HSE06 run on SnTaNbO6 (space group Cm), +1% biaxial strain in the (001) plane finished: calculated smallest direct gap = 3.775 eV, energy relative to the unstrained cell = 1.850 meV/atom, mean in-plane stress, positive in tension = 1.901 GPa
r²SCAN run on SrIn2I4 (space group C2/m), at 4 GPa finished: calculated smallest direct gap = 1.951 eV
HSE06+D3(BJ) run on In3GaSe2S2 (space group Cm), at 1.5 GPa finished: calculated smallest direct gap = 1.918 eV
PBEsol run on Ba4SeS2Te (space group Pmmm), +1% uniaxial strain along [001] finished: calculated smallest direct gap = 1.662 eV
HSE06 run on PNO (space group Cc), +1% biaxial strain in the (001) plane finished: calculated smallest direct gap = 7.125 eV, energy relative to the unstrained cell = 0.467 meV/atom, mean in-plane stress, positive in tension = 0.865 GPa
HISS run on Cu3AsSe4 (space group I-42m), -0.8% uniaxial strain along [001] (remark: doubtful) finished: calculated smallest direct gap = 0.972 eV; vs experiment: unstrained Cu3AsSe4 (I-42m): band gap = 0.88 eV (298 K)
r2SCAN+D3(BJ)-ATM run on Lu2Al2GaN5 (space group R-3m) finished: calculated smallest direct gap = 2.399 eV
HSE06 run on half-Heusler TaIrGe, +2.4% biaxial strain in the (110) plane, other dimensions held finished: calculated smallest direct gap = 2.275 eV